{"formula": "Ga-Zn-O in the amorphous phase (Ga:Zn at. ratio 1:1)", "case": "O atom (neighbours Ga at 1.81 Å (which has 4 O), Zn at 1.89 Å (4 O), Ga at 1.90 Å (3 O); 2.96 Å from the defect) at an O vacancy (charge 0; the missing O was bonded to 1 Ga and 2 Zn; nearest metals Ga at 1.5 Å, Zn at 1.8 Å, Zn at 2.1 Å, Ga at 2.8 Å and Ga at 3.3 Å), broadening width 1 eV, energies corrected to reproduce the experimental peak in ZnO", "xc": "LAK with a full core hole on r²SCAN geometries", "remark": "not checked against measurements; a learned potential made the glass", "peak cross-section of the O K-edge absorption (1st of 3 peaks) [Mb]": 1.09, "peak cross-section of the O K-edge absorption (2nd of 3 peaks) [Mb]": 0.58, "peak cross-section of the O K-edge absorption (3rd of 3 peaks) [Mb]": 0.46}
{"formula": "amorphous multicomponent oxide with In, Ga and Zn cations in a mole ratio of 1:3:2", "case": "O atom (neighbours Zn at 1.92 Å (which has 4 O), Zn at 2.03 Å (4 O), In at 2.05 Å (4 O)), quenched sample no. 7, free of defects, convolved with a 1 eV broadening function, energies calibrated on the observed peak of ZnO", "xc": "r²SCAN with a full core hole", "remark": "not checked against measurements; a learned potential made the glass", "peak cross-section of the O K-edge absorption (1st of 3 peaks) [Mb]": 0.96, "peak cross-section of the O K-edge absorption (2nd of 3 peaks) [Mb]": 0.90, "peak cross-section of the O K-edge absorption (3rd of 3 peaks) [Mb]": 0.37}
{"formula": "Ga-Zn-O in the amorphous phase (Ga:Zn at. ratio 5:1)", "case": "O atom (neighbours Ga at 1.81 Å (which has 4 O), Ga at 1.89 Å (5 O), Ga at 2.02 Å (5 O)), quenched sample no. 1, free of defects, convolved with a 1 eV broadening function, energies calibrated on the observed peak of ZnO", "xc": "LAK with a full core hole on r²SCAN geometries", "remark": "not checked against measurements; a learned potential made the glass", "peak cross-section of the O K-edge absorption (1st of 2 peaks) [Mb]": 1.26, "peak cross-section of the O K-edge absorption (2nd of 2 peaks) [Mb]": 0.49}
{"formula": "amorphous multicomponent oxide with In, Ga and Zn cations in a mole ratio of 1:4:1", "case": "O atom (neighbours Ga at 1.89 Å (which has 5 O), Ga at 2.01 Å (6 O), In at 2.22 Å (5 O)), quenched sample no. 2, free of defects, convolved with a 1 eV broadening function, energies calibrated on the observed peak of ZnO", "xc": "LAK with a full core hole on r²SCAN geometries", "remark": "not checked against measurements; a learned potential made the glass", "peak cross-section of the O K-edge absorption (1st of 3 peaks) [Mb]": 1.00, "peak cross-section of the O K-edge absorption (2nd of 3 peaks) [Mb]": 0.79, "peak cross-section of the O K-edge absorption (3rd of 3 peaks) [Mb]": 0.73}
{"formula": "amorphous multicomponent oxide with In, Ga and Zn cations in a mole ratio of 2:1:3", "case": "O atom (neighbours In at 2.08 Å (which has 5 O), In at 2.09 Å (4 O), In at 2.18 Å (6 O); 2.61 Å from the defect) at an O vacancy (charge 0; the missing O was bonded to 3 In and 1 Zn; nearest metals In at 1.7 Å, Zn at 1.9 Å, In at 2.5 Å, In at 2.6 Å and In at 3.2 Å), broadening width 1 eV, energies corrected to reproduce the experimental peak in ZnO", "xc": "r²SCAN with a full core hole", "remark": "not checked against measurements; a learned potential made the glass; includes a lasting rearrangement of the glass", "peak cross-section of the O K-edge absorption (1st of 3 peaks) [Mb]": 0.80, "peak cross-section of the O K-edge absorption (2nd of 3 peaks) [Mb]": 0.63, "peak cross-section of the O K-edge absorption (3rd of 3 peaks) [Mb]": 0.62}
{"formula": "amorphous In-Ga-Zn oxide (In:Ga:Zn = 1:1:2)", "case": "O atom (neighbours Ga at 1.82 Å (which has 4 O), Zn at 1.93 Å (4 O), In at 2.04 Å (5 O)), defect-free, quenched sample 5, 1 eV broadening, energy scale calibrated to ZnO's measured peak", "xc": "r²SCAN with a full core hole", "remark": "not checked against measurements; a learned potential made the glass", "peak cross-section of the O K-edge absorption (1st of 3 peaks) [Mb]": 0.83, "peak cross-section of the O K-edge absorption (2nd of 3 peaks) [Mb]": 0.82, "peak cross-section of the O K-edge absorption (3rd of 3 peaks) [Mb]": 0.80}
{"formula": "amorphous In-Ga-Zn oxide (In:Ga:Zn = 3:2:1)", "case": "O atom (neighbours Ga at 1.87 Å (which has 4 O), Zn at 1.91 Å (3 O), In at 2.18 Å (5 O), In at 2.48 Å (6 O); 2.47 Å from the defect) at an O vacancy (charge +2; the missing O was bonded to 2 In, 1 Ga and 1 Zn; nearest metals In at 2.3 Å, In at 2.3 Å, Ga at 2.3 Å, Zn at 2.4 Å and Ga at 3.6 Å), 1 eV broadening, energy scale calibrated to ZnO's measured peak", "xc": "r²SCAN with a full core hole", "remark": "not checked against measurements; a learned potential made the glass; includes a lasting rearrangement of the glass", "peak cross-section of the O K-edge absorption (1st of 2 peaks) [Mb]": 1.50, "peak cross-section of the O K-edge absorption (2nd of 2 peaks) [Mb]": 0.73}
{"formula": "amorphous In-Zn oxide (In:Zn = 1:5)", "case": "O atom (neighbours Zn at 2.02 Å (which has 3 O), Zn at 2.05 Å (4 O), Zn at 2.08 Å (4 O), Zn at 2.11 Å (4 O), Zn at 2.17 Å (4 O); 2.75 Å from the defect) at an O vacancy (charge 0; the missing O was bonded to 4 Zn; nearest metals Zn at 1.7 Å, Zn at 1.8 Å, Zn at 1.9 Å, Zn at 2.1 Å and Zn at 3.2 Å), 1 eV broadening, energy scale calibrated to ZnO's measured peak", "xc": "r²SCAN with a full core hole", "remark": "not checked against measurements; a learned potential made the glass; it may ionize in a larger cell", "peak cross-section of the O K-edge absorption (1st of 2 peaks) [Mb]": 1.25, "peak cross-section of the O K-edge absorption (2nd of 2 peaks) [Mb]": 0.41}